mBJ gives Ba₂MgO₃ (No. 71) a calculated smallest direct gap of 3.447 eV. LDA gives KClF₆ (No. 148) (+2.25% [112̄0] uniaxial strain, lateral dimensions fixed) a calculated smallest direct gap of 3.354 eV. DSH predicts that Y4Se3SCl4 (Fmm2) has a calculated smallest direct gap of 4.269 eV. LDA gives cassiterite (tin dioxide) a calculated smallest direct gap of 1.304 eV. When it is measured, the band gap is 3.6 eV (n-type). r2SCAN predicts that ordered MgSe₀.₅Te₀.₅ (No. 123) (sheared by +2.25% between the [100] and [001] axes) has a calculated smallest direct gap of 1.417 eV. DD-r2SCANH predicts that LuTaN₂O (No. 46) has a calculated smallest direct gap of 2.356 eV. HSE06 predicts that wurtzite cadmium selenide (No. 186) ((112̄0) plane strained biaxially by -0.8%) has a calculated smallest direct gap of 1.565 eV. As measured, unstrained CdSe (wurtzite, P63mc) has a band gap of 1.73 eV (at Γ). HSE06 predicts that ramsdellite-type titanium dioxide (lattice fixed to that of ZrO₂) has a calculated smallest direct gap of 4.529 eV. When unstrained TiO2 (anatase, I41/amd) is measured, the smallest direct gap is 3.5 eV. r2SCAN+SOC gives In₃Ga₃Sb₂P₄ (No. 8) ((001)-plane biaxial strain: +1.6%, cell clamped out of plane) a calculated smallest direct gap of 0.259 eV. GW (G₀W₀@r2SCAN) predicts that ordered Ca₀.₈Sr₀.₂O (No. 87) has a calculated smallest direct gap of 5.931 eV. optB88-vdW predicts that YVN₂ (No. 194) (lattice fixed to that of YNbN₂) (remark: doubtful: the gap is so narrow that the bands may be crossed or inverted) has a calculated smallest direct gap of 0.339 eV. HSE06 predicts that tellurium trioxide (TeO₃) (No. 167) ((0001) plane strained biaxially by +2.4%) has a calculated smallest direct gap of 2.772 eV. HSE06 gives In5PAs4 (I-4) a calculated smallest direct gap of 0.554 eV. HSE06+D3 predicts that BaSeSO₆ (No. 146) ((0001) plane strained biaxially by +1.6%) has a calculated smallest direct gap of 5.529 eV, an energy relative to the unstrained cell of 1.297 meV/atom and a mean in-plane stress, positive in tension of 0.927 GPa. HISS+SOC predicts that Cd₃PbSTe₃ (No. 156) has a calculated smallest direct gap of 1.038 eV and a hole mass (harmonic mean over directions) of 0.323 m_e. HSE06 predicts that BaCaGe₄Se₁₀ (No. 1) has a calculated smallest direct gap of 1.149 eV.